Al3GaSb4 (R3m), Pb-for-Ga substitution (Pb_Ga), on 1 of 4 sublattice sites; PBE; substitutional energy: 1.17 eV
GeSi7 (Pm), N-for-Ge substitution (N_Ge), on 1 of 4 sublattice sites; r2SCAN (remark: doubtful: it includes the strain energy of another functional's geometry); substitutional energy: 1.17 eV
Al3N4Sc (Pmm2), Sn-for-Al substitution (Sn_Al) (site 2 of 2), on 1 of 12 sublattice sites; r2SCAN (remark: doubtful: it includes the strain energy of another functional's geometry); substitutional energy: 4.96 eV
PtNiSi2 (Pmn21), Zn substituting for Ni, 1 in 8; LDA; substitutional energy: 2.00 eV
C2GeSi9 (Cm), In-for-Si substitution (In_Si) (site 4 of 9), on 1 of 18 sublattice sites; optB88-vdW (remark: doubtful: it includes the strain energy of another functional's geometry); substitutional energy: 1.58 eV
B3N2P (P3m1), Ge-for-P substitution (Ge_P), on 1 of 4 sublattice sites; PET-OMat-S (machine-learned potential); substitutional energy: 2.21 eV
Mo2S2SeTe (P3m1), Cl-for-Te substitution (Cl_Te), on 1 of 4 sublattice sites; SevenNet-l3i5 (machine-learned potential) (remark: doubtful: it includes the strain energy of another functional's geometry); substitutional energy: -1.04 eV
trigonal tellurium, substitutional Se impurity (Se_Te), on 1 of 27 sublattice sites; PBE+D3(BJ); substitutional energy: -0.01 eV
ScAlN2 (R-3m), S substituting for N, 1 in 14; r2SCAN (remark: doubtful: it includes the strain energy of another functional's geometry); substitutional energy: 2.68 eV
BiRh2SbZr2 (R3m), Pb-for-Bi substitution (Pb_Bi), on 1 of 4 sublattice sites; r2SCAN (remark: doubtful: it includes the strain energy of another functional's geometry); substitutional energy: 0.83 eV
CTaW2 (R-3m), Al-for-Ta substitution (Al_Ta), on 1 of 7 sublattice sites; SevenNet-l3i5 (machine-learned potential); substitutional energy: 0.08 eV
AlMo2N4W (P1), S-for-N substitution (S_N) (next to 1 Mo and 2 W), on 1 of 12 sublattice sites; r2SCAN (remark: doubtful: it includes the strain energy of another functional's geometry); substitutional energy: -1.09 eV
C2SiTi (P3m1), Fe-for-Si substitution (Fe_Si) (site 4 of 4), on 1 of 12 sublattice sites; LDA (remark: doubtful: it includes the strain energy of another functional's geometry); substitutional energy: 3.07 eV
cubic cesium hexaiodozirconate, Ta-for-Zr substitution (Ta_Zr), on 1 of 4 sublattice sites; PET-OMat-S (machine-learned potential); substitutional energy: 2.85 eV
NbS4Sn (P3m1), Cr-for-Nb substitution (Cr_Nb), on 1 of 4 sublattice sites; rev-vdW-DF2; substitutional energy: 1.41 eV
HfTiGa4 (I-4m2), Si substituting for Ga (next to 6 Ga, 2 Hf and 4 Ti), 1 in 16; PBEsol; substitutional energy: 0.16 eV
Al3InN4 (P-43m), Ga-for-In substitution (Ga_In), on 1 of 4 sublattice sites; PBE; substitutional energy: -1.57 eV
ZrSnTe4 (P-3m1), Ga substituting for Sn, 1 in 4; PBE+D3(BJ); substitutional energy: 0.08 eV
cubic indium digermanate, Sn-for-In substitution (Sn_In), on 1 of 8 sublattice sites; LAK (remark: doubtful: it includes the strain energy of another functional's geometry); substitutional energy: 1.95 eV
Hf2S3Se3Zr (P3m1), Cl-for-S substitution (Cl_S) (site 3 of 3), on 1 of 12 sublattice sites; PBE+D3(BJ); substitutional energy: 0.03 eV
CuSi2Zr (P4/nmm), In-for-Si substitution (In_Si) (8-fold site), on 1 of 16 sublattice sites; PBE (remark: doubtful: it includes the strain energy of another functional's geometry); substitutional energy: 1.16 eV
BN2Na3 (P21/c), Si-for-B substitution (Si_B), on 1 of 4 sublattice sites; PBE; substitutional energy: 2.29 eV
InLiO (P4/mmm), Zn-for-In substitution (Zn_In), biaxially strained by -1.5% in the ordered crystal's own (001) plane, 1 out of 8; PBEsol; substitutional energy: -0.08 eV
K2NbO6Sb (Fm-3m), Sn-for-Nb substitution (Sn_Nb), on 1 of 4 sublattice sites; LAK (remark: doubtful: it includes the strain energy of another functional's geometry); substitutional energy: 6.45 eV